Simulation summary

formula & case & functional & remark & result \\
\hline
gas-phase ligand-exchange reaction SiH₂F₂ + AlH₃ → SiH₃F + AlH₂F & - & CCSD(T)//ωB97X-D3(BJ) & not checked against measurements & 298 K reaction enthalpy -37.9 kJ/mol \\
gaseous ReOF3 & name: trifluorooxorhenium & binary-encounter-Bethe (BEB) theory on G0W0 levels//ωB97X-D3(BJ) & not checked against measurements & ⟨σ_ion v⟩ for Maxwellian electrons at kT_e = 2 eV 7.2e-17 m³/s; ⟨σ_ion v⟩ for Maxwellian electrons at kT_e = 3 eV 7.7e-16 m³/s; ⟨σ_ion v⟩ for Maxwellian electrons at kT_e = 5 eV 6.7e-15 m³/s; ⟨σ_ion v⟩ for Maxwellian electrons at kT_e = 10 eV 4.5e-14 m³/s \\